Computed values

We ran r2SCAN on Mg7Si2O8(OH)6 (space group P63) and found that its energy spacing of the two uppermost valence bands is 0.00 eV.